Calculated properties

Formula & Space group & System & Theory & Result & measured \\
\hline
BiCl₄Tl(0 1 0) surface & Cmmm & film thickness 15.2 Å & PET-MAD-S 1.6 (machine-learned potential) & surface energy 0.0 J/m2 & - \\
L11 CuNi & R-3m & (11-20) surface, 8.7 Å film & DFT (PBE) & density of states within about 0.2 eV of the Fermi level 1.157 states/eV per atom & - \\
Cl₂YZr & - & neutral point defect Y_{Zr} in a sheet, 36-atom host supercell, chemical potentials taken from the elemental phases & DFT (PBE) & formation energy -0.5 eV & - \\
rutile HfO₂ & - & - & HSE06@PBE & theoretical band gap 5.8 eV & HfO2 (amorphous): band gap 5.7 eV (electron energy loss spectroscopy) \\